crystal & theory & remark & Ti–V pair migration energy (Ru sites) [eV] \\
\hline
diffusion of titanium in bulk ruthenium & r2SCAN+rVV10 & the same calculation in r2SCAN missed its lab check & 2.35 \\